DFT results

DFT (r2SCAN) gives Na5Nd4Ge4O16F [I-4] a largest longitudinal e of 0.14 C/m², a largest longitudinal d of 1.8 pC/N, a largest shear d of 6.1 pC/N, a size of hydrostatic d of 0.0 pC/N, a largest longitudinal g of 15.9 mV m/N and a largest thickness coupling k2 of 0.1 %.